DFT results

| compound | system | functional | Ti-O bond distance (bond to the leaving group) [angstrom] | absolute value of the imaginary frequency [cm⁻¹] |
|---|---|---|---|---|
| TS2 for cleavage of the Ti–O bond of the TiO2 model cluster Ti(OH)3-OTi(OH)3 by HF in water | no further explicit waters, etchant at 1 mol/L, a path on which the metal first binds the new group; at this point: 2 H transfers | B3LYP-D4/C-PCM | 1.931 | 491 |